Simulation summary

HSE06 ΔSCF on r2SCAN+rVV10 geometries gives a surface O atom (bonded to 2 Hf, and to C of the adsorbate; level with the adsorbate-free surface's top heavy atom) beside intact adsorbed hexafluorobutadiene on pristine monoclinic HfO<sub>2</sub>(001) (adsorbed at a surface density of 0.95 × 10¹⁴ per cm²) (remark: its lab check passed, but had no case like this; the surface is metastable, as it has a lower form; at best metastable, as a reacted form is lower; a bond of the surface opens) a binding energy E<sub>b</sub> of the oxygen 1s level with respect to the vacuum level of the surface without adsorbates (calibrated to one measured line) of 538.29 eV and an O 1s core-level shift with respect to the substrate line of 2.24 eV.
r2SCAN ΔSCF on r2SCAN+rVV10 geometries predicts that an O atom (in C4H10AlO; bonded to C and Al; accepting 2 H bonds from O) of the adsorbed product of the step O-H* + AlMe2(OiPr) → O-AlMe(OiPr)* + CH4 on amorphous SiO<sub>2</sub> with 4.1 OH groups/nm² (adsorbed at a surface density of 0.69 × 10¹⁴ per cm²) (remark: its lab check passed, but had no case like this; one small patch, and a learned potential made the glass; the surface is metastable, as it has a lower form; the product may have lower forms) has a binding energy E<sub>b</sub> of the oxygen 1s level with respect to the vacuum level of the surface without adsorbates (calibrated to one measured line) of 537.05 eV, an O 1s core-level shift with respect to the substrate line of -1.15 eV, an initial-state part of BE(O 1s) − BE(substrate O 1s) of -0.83 eV and a final-state component of the O 1s CLS (referenced to the substrate line) of -0.32 eV.